Simulation summary

interstitial O near the interfaces of HfO₂ over SiO₂ on Si(110), 0.4 Å deep in the Si from interface 1, upper Si(110) surface facing SiO₂, bonds to 2 Si at charge 0 vs. 2 Si at charge -2 by TASK (remark: one site in one model; one charge is only metastable; its depth differs with its charge; the same calculation in HSE06 missed its lab check) -> E(0/-2) − E_V, with E_V of Si 1.80 eV
an O vacancy with added N near the interface of Si4O5N2 on Si(001), 0.3 Å into the amorphous Si4O5N2 from interface 1 by HISS (remark: one site in one model; the same calculation in HSE06 missed its lab check) -> E(+1/0) − E_V, with E_V of Si 0.04 eV, E(0/-1) − E_V, with E_V of Si 0.32 eV